When rhombohedral Ba2Pt6AlP (R-3m, No. 166) is calculated with MACE-MPA-0 (machine-learned potential), the Voigt–Reuss–Hill shear modulus is 32.46 GPa, the Hill-averaged Young's modulus is 88.00 GPa, the c11 is 154.8 GPa, the c12 is 80.14 GPa, the c13 is 79.61 GPa and the c33 is 130.1 GPa.

When the (010) monoclinic BiSO3F surface (P21/m, No. 11) (10.6 Å thick film) is calculated with HSE06 hybrid DFT, the computed band gap is 4.14 eV.